Simulation summary

The nitrogen-sulfur pair ($\mathrm{N_{P}}$–$\mathrm{S_{P}}$) in cubic GaP (charge 0, spin 1/2, about Cs symmetry, nucleus: P with 4 Ga at 2.35 to 2.43 Å, 2.43 Å from the atom with the most spin, mean of 2 alike) was studied in PBEsol on HSE06 geometries (remark: this charge is never the stable one), where its net spin on the atom (in its Voronoi cell) equals 0.039 electrons.

an O₂Si≡Si• centre near the SiO$_2$/Si(111) interface (1.4 Å into the amorphous SiO2 from interface 1, total charge +1, reaction: Si-H + H in a bond of the channel → bare Si + H2) was studied in r2SCAN (remark: one path at one site in one model; the reactants have a lower arrangement; the same calculation in HSE06 missed its lab check), where its energy of the initial state relative to the neutral dangling bond alone, H2 in the gas and a hole at the valence edge of Si equals -0.63 eV.

Within optB86b-vdW, the HfSSe-on-ZrS$_2$ bilayer, AbC CbA stacked, with the HfSSe layer ordered S-Hf-Se upward (atomic planes listed from the bottom, A/B/C for anions, layers strained to share one in-plane unit cell) (remark: not checked against measurements) is found to have an electrostatic potential step (vacuum above minus below) of 33.4 mV.

Within HSE06 on r2SCAN geometries, an O atom (bonded to 2 In and 2 Zn; 3.33 Å from the defect) at interstitial H (charge +1; as a hydroxyl; nearest metals Zn at 2.3 Å, Zn at 2.5 Å, Zn at 2.5 Å, Zn at 2.5 Å and In at 2.6 Å) in amorphous In-Zn-O with In:Zn = 1:3 (remark: such values missed their lab check; a learned potential made the glass) is found to have a quadrupole coupling C_Q of ¹⁷O of 1.22 MHz.

heavily doped AlSb (F-43m) with 3.12% substitution of Al by Mg ([Mg] = 5.4×10²⁰ cm⁻³) (non-SOC calculation, ordered array of charge-neutral dopants, undoped r2SCAN+rVV10 cell parameters) was studied in LAK on r2SCAN geometries (remark: not checked against measurements), where its shift of the valence band edge on doping (aligned at the host's cores) equals 0.071 eV, its spectral weight kept by the valence band edge equals 96 %, its share of the valence band edge on Mg equals 0.5 %, its shift of the conduction band edge on doping (aligned at the host's cores) equals 0.045 eV, its spectral weight kept by the conduction band edge equals 98 % and its share of the conduction band edge on Mg equals 0.3 %.

Within r2SCAN+rVV10, an F atom (bonded to C, and to Zr of the surface) of intact adsorbed CHF3 on hydroxylated monoclinic ZrO2(-111), with 4.5 bridging OH per nm² (coverage 0.75 per nm²) is found to have a bond length F-C of 1.37 Å, a bond length F-Zr (to the surface) of 2.58 Å and a height above the adsorbate-free surface's top heavy atom of 0.9 Å.

the WCl$_6$/HCOOH thermal ALD process for W on W(110) (doses: 10 Pa for 2 s then 100 Pa for 10 s, with 5 s purges) was studied in a mean-field microkinetic model on rev-vdW-DF2 (worse than guessing on published processes) (remark: this model missed its lab check; saturation is unsure, as dense layers rebuild the surface; no growth of W, with solid WCl4 favoured; that may be false, as this functional puts deposition too far uphill), where its net W growth per cycle (100 °C) equals 0.00 atoms/nm².

Within r2SCAN+rVV10, polar orthorhombic (Pca21) Hf0.5Zr0.5O2 with Ba on 6.25% of the cation sites and Nb on 12.5% of the cation sites (stress-free, one quasi-random Hf13Zr13Nb4Ba2O64 cell) is found to have a mean Bader charge of Nb of 2.87 e, a mean Bader charge of Hf of 2.72 e, a mean Bader charge of Zr of 2.68 e, a mean Bader charge of Ba of 1.53 e and a mean Bader charge of O of -1.32 e.

Within HSE06 + one-dimensional multiphonon theory, Si on Ga's site next to interstitial H in wurtzite GaN (P63mc) (net spin 1 μB at charge +1 and 0 μB at charge 0) (remark: one charge is never the lowest (negative U); the pair isn't bound at some charges; from an extrapolated curve; such values missed their lab check badly, and real capture can be far faster) is found to have a direct multiphonon capture cross-section at 300 K (hole capture at charge 0) of 3.5e-15 cm², a direct multiphonon capture cross-section at 150 K (hole capture at charge 0) of 4.9e-15 cm², a direct multiphonon capture cross-section at 450 K (hole capture at charge 0) of 2.9e-15 cm², a direct multiphonon capture coefficient at 300 K (hole capture at charge 0) of 3.5e-08 cm³/s and an activation energy of the capture cross-section near 300 K (hole capture at charge 0) of -0.01 eV.

Within r2SCAN ΔSCF on r2SCAN+rVV10 geometries, a Br atom (bonded to 3 Mo of the surface) of adsorbed atomic Br on bare Mo(110) surface (surface coverage 0.89 nm⁻²) (remark: not checked against measurements) is found to have a core-level Br 3d5/2 binding-energy shift (relative to Br bonded to H in gaseous HBr, after adding the adsorbate-free surface's work function) of -3.05 eV, an initial-state part of the Br 3d5/2 shift (relative to Br bonded to H in gaseous HBr, after adding the adsorbate-free surface's work function) of 0.91 eV and a final-state (screening) part of the Br 3d5/2 shift (relative to Br bonded to H in gaseous HBr, after adding the adsorbate-free surface's work function) of -3.96 eV.

Within PBEsol, the band of the N-H stretch of weakly hydrogen-bonded NH bonded to Al and Hf (one mode per cell) at the reacting site after the step N-H* + Hf(NMe2)4 → N-Hf(NMe2)3* + HNMe2 on saturated AlN(10-10) with one Al–NH$_2$ bond per topmost Al and one N–H bond per topmost N (slab model with a cell area of 0.9 nm²) (remark: the product may have lower forms) is found to have a mean length of the stretching bonds of 1.035 Å.

Within HSE06-D3(BJ)//r2SCAN+rVV10, the reaction O-H* + O-SiH2(NEt2)* → (O)2SiH2* + HNEt2 (later ligand exchange; following O-H* + SiH2(NEt2)2 → O-SiH2(NEt2)* + HNEt2; the grafted Si is bonded to one O of the surface) on Si(100)-2×1 slab with one OH on every dimer atom on one side of the row and one H on every dimer atom on the other (computational cell spanning 1.18 nm^2) (remark: not checked against measurements; may be largely strain) is found to have a reaction energy (to the separated products) of 0.28 eV, a reaction energy (to the adsorbed products, before desorption) of -0.12 eV and a desorption energy of the gaseous product of 0.40 eV.

The nitrogen-titanium pair ($\mathrm{N_{O}}$–$\mathrm{Ti_{Ga}}$) in β-Ga$_2$O$_3$ (C2/m) (charge 0, O position with CN 3 and d(O–Ga) = 1.84–1.94 Å, plus Ga position with CN 6 and d(Ga–O) = 1.94–2.07 Å) was studied in r2SCAN, where its Bader charge of Ga (one atom 3.2 Å from the defect's centre) equals 2.00 e, its Bader charge of Ga (mean over 2 atoms 3.3 Å from the defect's centre) equals 1.91 e, its Bader charge of O (mean over 2 atoms 3.6 Å from the defect's centre) equals -1.30 e and its Bader charge of O (mean over 2 atoms 3.7 Å from the defect's centre) equals -1.31 e.

Palladium diffusion via vacancies in TiTaN$_2$ (I4$_1$/amd) (ordered-alloy cell, substitutional defect at N as a complex with a N monovacancy) was studied in r2SCAN (remark: this method missed its lab check; diffusion in real samples may be far faster), where its activation energy of diffusion with equilibrium vacancies (against N2) equals 4.46 eV.

The reaction Al-O + H2 → Al-H + H-O of one molecule with one Al-O bond in amorphous Al2SiO5 (at one 1.87 Å bond picked as typical, with the attacked Al bonded to 5 O, and the leaving O to 4 Al at angles of 84°, 123° and 138° to the bond) was studied in rev-vdW-DF2 on r2SCAN+rVV10 geometries (remark: not checked against measurements; a learned potential made the glass; the search is unsure in glasses with a metal), where its energy of the molecule beside the bond before it reacts (relative to the free gas and the empty glass) equals 0.31 eV.

An F atom (in FN; bonded to N, and to Mg of the surface) of reacted NF3 (split into FN (on Mg and O) and 2 × F (on Mg)) on clean (100) surface of MgO (surface coverage 0.71 nm⁻²) was studied in r2SCAN on r2SCAN+rVV10 geometries (remark: other products may be lower), where its Bader charge of F (ground state) equals -0.44 e.

A Ga atom (bonded to 4 O; 3.92 Å from the defect) at two interstitial H from a split H2 (charge 0; as one H on metal and a hydroxyl; the metals nearest to either H are Zn at 1.7 Å, Zn at 1.7 Å, Zn at 2.3 Å, Ga at 2.4 Å and Ga at 2.6 Å) in low-density a-InGaZnO$_4$ model with ρ = 5.53 g·cm⁻³ was studied in LAK on r2SCAN geometries (remark: such values missed their lab check; a learned potential made the glass), where its quadrupole coupling C_Q of ⁷¹Ga equals -14.4 MHz.

An O atom (bonded to C) of intact adsorbed CO on fluorinated monoclinic HfO2(001), with 7.6 bridging F per nm² (coverage 0.95 per nm²) was studied in r2SCAN on r2SCAN+rVV10 geometries (remark: one of several forms of this termination; the surface is metastable, as it has a lower form; less sure, as electrons probably drifted into a level that the hole pulls down), where its Bader charge of O (with the core hole, counting its charge) equals -0.62 e and its adsorbate's gain of Bader electrons with the core hole (which overstates the charge transfer) equals 0.43.

Within r2SCAN, an O atom (bonded to 2 Ga and 1 Zn; 3.94 Å from the defect) at interstitial H (charge +1; as a hydroxyl; nearest metals Ga at 2.4 Å, Ga at 2.5 Å, Zn at 2.6 Å, Zn at 2.7 Å and Ga at 2.9 Å) in a-InGaZnO (In:Ga:Zn = 1:3:6) (remark: such values missed their lab check; a learned potential made the glass) is found to have a quadrupole coupling C_Q of ¹⁷O of 5.12 MHz and a field-gradient asymmetry η of 0.51.

Fe on Hf's site in HfSiO4 (I41/amd) (charge +1, spin 7/2, about C1 symmetry, nucleus: O with 1 Si at 1.66 Å and 1 Hf at 2.13 Å, 2.82 Å from the atom with the most spin) was studied in DD-PBE0 on HSE06 geometries, where its isotropic ¹⁷O hyperfine coupling a equals -7.18 MHz, its axial ¹⁷O hyperfine coupling b (A∥ = a + 2b) equals -16.5 MHz, its quadrupole coupling eQVzz/h of ¹⁷O equals -12.1 MHz and its net spin on the atom (in its Voronoi cell) equals 0.720 electrons.

Within PBE0-D3(BJ) on r2SCAN+rVV10 geometries, one He atom in amorphous Y2O3 (remark: not checked against measurements; a learned potential made the glass; in some cells counted from a lower form of the glass) is found to have a solution energy at the lowest site (from the free gas, negative if bound, median over 5 cells) of 0.21 eV.

a free-standing (001) film of 6 cation layers cut from θ (C2/m) Al2O3 (indexed on a 11.8 × 2.9 × 5.6 Å cell, 2×1 cell, with 3 H2O taken up on each face per 34 Å² cell) was studied in PBEsol on r2SCAN+rVV10 geometries (remark: the same calculation in r2SCAN+rVV10 missed its lab check), where its energy change from the bare film (per H2O taken up, negative if favorable) equals -1.743 eV.

a single adsorbed molybdenum atom on (111)-oriented aluminum strained 3% in biaxial tension was studied in r2SCAN+rVV10 (remark: this method missed its lab check on metal adatoms; functionals disagree on its spin), where its adsorption energy from the free atom (negative if bound) equals -2.879 eV.

A vacancy of S in zinc-blende ZnS (F-43m) (net spin 1 μB at charge +1 and 0 μB at charge 0) was studied in r2SCAN (remark: one charge is never the lowest (negative U); such energies were too low in their lab check), where its vertical emission energy if radiative (electron capture at charge +1) equals 0.65 eV and its vertical photoionization energy (hole release from charge +1) equals 2.06 eV.